- P-3m1 MgI2(0001) on P21/c Bi2O3(10-1): r2SCAN+rVV10 work of separation 0.183 J/m², shortest distance across 3.41 Å, interface dipole -0.139 eV
- cubic Ir(100)/tetragonal Y2BiO2(001): r2SCAN+rVV10 work of separation 4.16 J/m², shortest distance across 3.17 Å, contact potential 1.65 eV
- tetragonal NbP(001)/tetragonal HfO2(001): r2SCAN+rVV10 shortest distance across 2.05 Å, interface dipole -0.000949 eV
- cubic NaBr(100)/monoclinic Li3TaO4(001): r2SCAN+rVV10 work of separation 0.516 J/m², shortest distance across 2.38 Å, interface dipole 0.218 eV
- tetragonal AlInAs2(100) [zincblende (110)]/tetragonal Bi2O2Te(103): r2SCAN+rVV10 work of separation 0.825 J/m², shortest distance across 1.76 Å, interface dipole 0.591 eV
- GdPt2Si2 [P4/nmm]: r2SCAN density 11.57 g/cm³, energy above competing phases -74 meV/atom, cohesive energy 6.10 eV/atom, states at Fermi level 0.44 per eV per atom
- matlockite-structured LaOCl(001)–Li(110) interface: r2SCAN+rVV10 spacing 2.44 Å
- P4/nmm BaHI(001) on I4/mmm Ba2HfS4(001): r2SCAN+rVV10 with HSE06 band edges valence offset (film less substrate) -0.448 eV, conduction offset (film less substrate) 1.42 eV
- trigonal Sm2O2S(0001)/tetragonal CuGaSe2(101): r2SCAN+rVV10 work of separation 0.516 J/m², shortest distance across 1.92 Å, interface dipole -0.816 eV
- hexagonal CrSb(0001)/InSe(0001) (P63/mmc): r2SCAN+rVV10 shortest distance across 2.63 Å, interface dipole -1.73 eV
- Fm-3m AgCl(100) on Fd-3m Si(100): r2SCAN+rVV10 with HSE06 band edges valence offset (film less substrate) -0.477 eV, conduction offset (film less substrate) 0.766 eV
- hexagonal Si3N4(0001) on cubic GaP(111)A, fit 2: r2SCAN+rVV10 with HSE06 band edges valence offset (film less substrate) -0.407 eV, conduction offset (film less substrate) 3.17 eV